formula & case & functional & remark & result \\
\hline
Si-O bond scission in Si(CH3)(OH)2-OSi(OH)3 (low-k SiCOH cluster model) by aqueous OH⁻ in the presence of N(CH3)4⁺ & 1 M pre-complexed etchant, +3 explicit H2O, associative route & ωB97M-V/C-PCM//B3LYP-D4 & this method missed its lab check & ΔG of the reactant complex vs. separated reactants (25 °C) -42.7 kJ mol⁻¹; Gibbs energy of activation Δ‡G for TS1 measured from the isolated reactants (formation of the Si-O bond, 25 °C) 13.6 kJ mol⁻¹; Gibbs free energy of the intermediate (adduct) relative to the separated reactants at 25 °C -1.4 kJ mol⁻¹; ΔG of TS2 vs. separated reactants (Si–O cleavage, 25 °C) 24.7 kJ mol⁻¹; relative Gibbs energy of the post-reaction complex (25 °C, separated reactants as zero) -30.3 kJ mol⁻¹ \\
amorphous indium gallium zinc oxide with an atomic ratio of In:Ga:Zn = 2:1:1 & In atom (bonded to 4 O; 3.86 Å from the defect) at interstitial H (charge -1; as a hydroxyl; nearest metals Zn at 2.6 Å, Ga at 2.7 Å, In at 2.7 Å, In at 2.7 Å and Zn at 3.1 Å) & r²SCAN & such values missed their lab check, which had only other elements; a learned potential made the glass; it may ionize in a larger cell; metals trap two of the electrons, and in HSE06 such forms are almost never as stable as charge +1 & ¹¹⁵In quadrupolar coupling constant C_Q 156 MHz; quadrupolar asymmetry 0.87 \\